Task: estimate the WC result for AlNaAsH (P63mc) (+2% uniaxial deformation along [11-20]).
Answer: computed min. direct gap 2.201 eV

Q: What does HISS give for Zn2CdSe3 (P3m1) (at 4.5 GPa)?
A: The computed min. direct gap is 2.467 eV.

Task: estimate the DFT-HSE06 result for Al4InNAs4 (R3m) (lattice parameters set to InGa4NAs4 values).
Answer: computed min. direct gap 0.472 eV

Task: estimate the DFT-HSE06 result for GaZn2NaO4 (I-42m).
Answer: computed min. direct gap 3.346 eV

Q: What does DFT-HSE06 give for TiSi4C5 (I-4) ((001)-plane biaxial strain: +3.6%, cell clamped out of plane)?
A: The computed min. direct gap is 2.907 eV.

Q: What does DFT-HSE06 give for Al6PAs2Sb3 (P3m1) (-0.75% biaxial strain in the (0001) plane)?
A: The computed min. direct gap is 1.028 eV.

Task: estimate the TASK result for CdN6 (C2) (+1.2% uniaxial strain along [100]).
Answer: computed min. direct gap 3.325 eV

Task: estimate the WC result for Sn3HfO8 (P-4m2) (-1% uniaxial deformation along [001]).
Answer: computed min. direct gap 2.485 eV

Q: What does N12-SX give for TiSiC2 (P-4m2) (+0.8% uniaxial deformation along [100])?
A: The computed min. direct gap is 1.796 eV.

Q: What does AM05 give for TiZr2Zn3N6 (C2/m)?
A: The computed min. direct gap is 1.333 eV.

Task: estimate the DSH result for KNa2Au3P2 (R-3m) (+3% shear strain between [1-100] and [0001]).
Answer: computed min. direct gap 1.487 eV

Q: What does B3PW91 give for Rb3BAs2 (C2/c)?
A: The computed min. direct gap is 2.897 eV.

Q: What does rSCAN give for ordered GaP0.25As0.25Sb0.5 (Pmm2) (+1.5% uniaxial deformation along [010])?
A: The computed min. direct gap is 0.239 eV.

Q: What does DD-PBE0+SOC give for Sr2AsI (R-3m)?
A: The computed min. direct gap is 2.670 eV.

Q: What does DFT-PBEsol give for ordered Sc0.25In0.5Al0.25N (Cmmm) (-3% uniaxial deformation along [001])?
A: The computed min. direct gap is 1.169 eV.

Task: estimate the DFT-HSE06 result for ordered Mg0.25Zn0.75Se (P-4m2).
Answer: computed min. direct gap 2.664 eV